{"compound": "alpha-Mg2V2O7", "space_group": "P21/c", "method": "r2SCAN", "E_form [eV per atom]": -2.78, "observed": "Mg2V2O7 (phase not stated): formation enthalpy -2834.5 kJ/mol, or -2.6707 eV/atom (298 K)"}
{"compound": "Ga2Bi5O12", "space_group": "C2/m", "method": "r2SCAN", "E_form [eV per atom]": -1.36}
{"compound": "W13Ti3", "space_group": "R-3m", "method": "r2SCAN", "E_form [eV per atom]": -0.08}
{"compound": "Gd2CaTe4", "space_group": "P2/m", "method": "r²SCAN+rVV10", "E_form [eV per atom]": -1.71}
{"compound": "Au2Sb3", "space_group": "P63/mmc", "method": "r²SCAN+D4", "E_form [eV per atom]": -0.02}
{"compound": "La4In2O", "space_group": "I4/mmm", "method": "PBEsol", "E_form [eV per atom]": -1.08}
{"compound": "anti-Ruddlesden–Popper Bi2Ca4O", "method": "r2SCAN", "E_form [eV per atom]": -1.74}
{"compound": "LiBC (lithium borocarbide)", "space_group": "P63/mmc", "method": "r2SCAN", "E_form [eV per atom]": -0.45}
{"compound": "MoK2F5", "space_group": "C2/c", "method": "r²SCAN+U", "E_form [eV per atom]": -2.97}
{"compound": "Zn3CdS4", "space_group": "P-43m", "method": "r2SCAN", "E_form [eV per atom]": -0.92}
{"compound": "Hf3Sc2Ge4", "space_group": "Pnma", "method": "r2SCAN", "E_form [eV per atom]": -0.82}
{"compound": "Al5Ir2Ac", "space_group": "Immm", "method": "r²SCAN+rVV10", "E_form [eV per atom]": -0.82}
{"compound": "Y3Rh3Ga8", "space_group": "Immm", "method": "r2SCAN", "E_form [eV per atom]": -0.78}
{"compound": "Cu5S4", "space_group": "I-42m", "method": "r²SCAN+rVV10", "E_form [eV per atom]": -0.27}
{"compound": "mullite-type Al2Fe2Bi2O9", "method": "r²SCAN+U", "E_form [eV per atom]": -2.15}
{"compound": "Cu2Zn3P4O16", "space_group": "P1", "system": "spin-unpolarized", "method": "r²SCAN+U", "E_form [eV per atom]": -1.91}